{"formula": "tetragonal CaBi2HgO4", "sg": "No. 123", "xc": "r2SCAN+rVV10", "volume [Å³/atom]": 18.1}